[r2SCAN] Ba2Sr6IrPd (Fm-3m): plasma energy = 2.44 eV, RMS Fermi velocity = 4.00 ×10⁵ m/s, ρλ = 35.3 ×10⁻¹⁶ Ω m², spin polarization P of the electric current = -26 %
[r2SCAN+rVV10] Rb2UAs2S6 (C2/m): net magnetization = 0.00 μ_B/atom
[r2SCAN+rVV10] triclinic PuInBr5 (P-1): calculated band gap E_g = 0.09 eV
[r2SCAN+rVV10] Rb2GdScS4 (P-3m1): V/N = 25.7 Å³/atom
[r2SCAN] hexagonal Ni2ScCaAs2 (P6_3/mmc): PDOS(E_F) of calcium 3d orbitals per eV per atom of Ca = 0.17, PDOS(E_F) of scandium 3d orbitals per eV per atom of Sc = 0.22, PDOS(E_F) of nickel 3d orbitals per eV per atom of Ni = 0.59, PDOS(E_F) of arsenic 4s orbitals per eV per atom of As = 0.010, PDOS(E_F) of arsenic 4p orbitals per eV per atom of As = 0.31
[HSE06] cubic PaCu6O8Cl (Fm-3m): calculated band gap E_g = 3.10 eV
[r2SCAN+rVV10] tetragonal Al2AgSe4 (I-4): logarithmic volume derivative of the magnetic moment = 2.19, bulk modulus = 36.4 GPa
[r2SCAN] tetragonal HgPt5P (P4/mmm): ε′(633 nm) = -3.4, Im(ε) at 633 nm = 30